Computed values

r2SCAN on HSE06 geometries run on InGaZnO4 (P2/m), Al_Ga-N_O associate, Ga and Zn ordered in rows, charge +2, spin 1/2, on the O site with 2 Ga and 2 Zn at a mean 1.99 Å, about Cs symmetry, nucleus: N with 1 O at 1.37 Å, 1 Al at 1.85 Å and 2 Zn at 2.11 to 2.12 Å, part of the defect and with the most spin finished: ¹⁴N quadrupole coupling constant e²qQ/h = -6.40 MHz, atomic spin population (Voronoi partitioning) = 0.503 electrons
RPBE-D3//r2SCAN+rVV10 run on ClF3 on the Ge(100)-(2×1):Cl surface, one Cl on every dimer atom, coverage 0.78 per nm², reacted: split into Cl (on Ge) and 3 × F (on Ge), 3 Cl-F bonds opened (remark: not checked against measurements; other products may be lower) finished: reactive adsorption energy from the gas (negative if exothermic) = -6.63 eV
transition-state theory on r2SCAN+rVV10 run on pristine TiN(100), reaction [C2H5O]* + MoCl5 → Cl* + [C2H5O]MoCl4 at a full inhibitor layer of ethanol (bound by EtOH → C2H5O* + ½ H2; 6.7 per nm²), 1.78 nm² cell, gas at 10 Pa (remark: not checked against measurements; each molecule is taken to wait as the bound ion; from a constrained structure, not a true saddle; the adsorbed precursor is ionized, so this holds only at about one per cell; the separated products may be too high; with estimated vibrations) finished: log10 of the net turnover frequency in s⁻¹ at 250 °C, neglecting competing reactions = -5.2, log10 of the net turnover frequency in s⁻¹ at 400 °C, neglecting competing reactions = -3.6, log10 of the net turnover frequency in s⁻¹ at 550 °C, neglecting competing reactions = -3.3
r2SCAN-D4//ωB97X-D3(BJ) run on gaseous ZrCpH⁻, quartet, anion of: (cyclopentadienyl)hydridozirconium (remark: the doublet is spin-contaminated, so the true gap may differ much; a ground state's spin is unsure) finished: doublet–quartet electronic energy gap (E_D − E_Q) = 0.17 eV
DFT (r2SCAN) run on Si(100)-(2×1), with one F on each dimer atom, recoil ejection of F from the surface, kick 25° from the outward normal at a random open azimuth to the F atom, which has 1 F-Si bond to the surface and is outermost, 1.18 nm² cell at 0 K finished: F–Si distance (bond to the surface, before recoil) = 1.61 Å, pre-kick Bader charge of the kicked F = -0.85 e
LAK + defect scattering theory run on LuSi (Cmcm), N_i defect (remark: not checked against measurements) finished: Δρ_0,avg/c in the dilute limit = 33.6 μΩ cm per at.%
HISS run on regular As-As bond near the Al2O3/As-terminated GaAs(001) interface, 1.0 Å into the GaAs from interface 1, the upper As-terminated (001) face of GaAs against Al2O3, total charge 0, reaction: As-As + H2 → As-H + H-As (remark: one path at one site in one model; not checked against measurements) finished: barrier for the forward reaction = 1.58 eV, reverse reaction barrier = 1.14 eV, reaction energy = 0.45 eV
DFT (r2SCAN) run on Cu interstitial in hydrogenated amorphous silicon carbonitride (a-SiCN:H, 21 at.% H), charge 0, mean over cells' lowest sites (remark: this method missed its lab check; the glass is a bond-switching model; charge or spin leaves the guest in some cells; the guest binds to a flaw of the glass in some cells) finished: nearest-neighbor distance of Cu = 1.60 Å
RPBE ΔSCF on r2SCAN+rVV10 geometries run on pristine W(110), O atom (bonded to 3 W of the surface) of reacted CO2 (split into CO (on W) and O (on W)), coverage 0.88 per nm² (remark: its lab check passed, but had no case like this; other products may be lower) finished: O 1s core-level binding energy relative to E_F (calibrated against one experimental peak) = 530.64 eV
r2SCAN+rVV10 run on amorphous Al2O3 with 7.2 F per nm², top Al atom (originally bonded to 2 O and 2 F) carrying 1 Cl (the surface has 1 F fewer), 1.11 nm² cell (remark: one patch of a glass that a learned potential made; the surface is metastable, as it has a lower form) finished: Bader net atomic charge (NAC) of Al = 2.56 e, Δz(Al), outward positive = 0.02 Å, minimum bond length of the Al atom to the surface = 1.75 Å, remaining surface coordination of the Al atom, ligands excluded = 3
r2SCAN+rVV10 run on P42/nmc tetragonal ZrO2, Y on 6.25% of cation sites, compensating O vacancies on 1.56% of O sites, clamped to the polar phase's (111) plane at +2% biaxial strain, in its own lowest orientation, one quasi-random Zr30Y2O63 cell (remark: this method missed its lab check; the tetragonal cell is distorted, and is tetragonal only on average) finished: energy relative to the polar o-phase (Pca2_1) film = -9.4 meV per formula unit
PBEsol with a finer k-mesh on r2SCAN+rVV10 geometries run on wurtzite Al0.67Sc0.33N(0001) film sandwiched between two Pt(111) electrodes under short-circuit boundary conditions, 8 cation planes thick, ordered alloy with zigzag chains of the rarer cation, fcc Pt strained to fit the film, abrupt single-domain model, with 1/3 N removed for each outermost cation at its top interface, polarized toward the top interface (remark: not checked against measurements; includes any change in the interface's reconstruction) finished: energy change from the stoichiometric interface (relative to N2 at 0 K, uncorrected) = 1.95 eV per N removed
DFT (r2SCAN) run on quartz (SiO2) (P3221), Os_Si defect, net spin 3 μB at charge -1 and 2 μB at charge -2, in a metastable form at charge -2 (remark: such values missed their lab check) finished: Franck–Condon relaxation energy in charge state -1 after a vertical transition from charge state -2 = 1.36 eV, HR factor, q = -1, starting at the q = -2 geometry = 49, 1D effective phonon energy ħΩ, charge -1, -1/-2 CCD = 22 meV, Franck–Condon relaxation energy in charge state -2 after a vertical transition from charge state -1 = 1.08 eV, HR factor, q = -2, starting at the q = -1 geometry = 38, 1D effective phonon energy ħΩ, charge -2, -1/-2 CCD = 21 meV
HISS run on interstitial C near SiO2 on the (0001) and (000-1) faces of 4H-SiC, 2.2 Å into the amorphous SiO2 from interface 2, the C face, (000-1), of 4H-SiC against SiO2, bonded to 2 O + 1 Si at charge +2, bonded to 1 O + 2 Si at charge -2 (remark: one site in one model; includes a wider rearrangement of the stack; the same calculation in HSE06 missed its lab check) finished: effective Hubbard correlation energy U of the defect at charge +1 = -0.21 eV, effective Hubbard correlation energy U of the defect at charge 0 = 2.37 eV, effective Hubbard correlation energy U of the defect at charge -1 = 1.45 eV
DFT (r2SCAN) run on Mo (Im-3m), self-supporting film (orientation (110), thickness 2.9 nm), 13 atomic layers, with 7.1 N atoms/nm² adsorbed in an ordered layer on the top face finished: z(N) − z(highest film atom) = 1.02 Å, shortest N–Mo adsorbate–substrate distance = 1.95 Å
r2SCAN+rVV10 run on P42/nmc tetragonal HfO2, Mg on 3.12% of cation sites, compensating O vacancies on 1.56% of O sites, clamped to the polar phase's (111) plane at +3% biaxial strain, in its own lowest orientation, one quasi-random Hf31MgO63 cell (remark: the tetragonal cell is distorted, and is tetragonal only on average) finished: mean q_B(Mg) = 1.77 e, mean q_B(Hf) = 2.73 e, mean q_B(O) = -1.37 e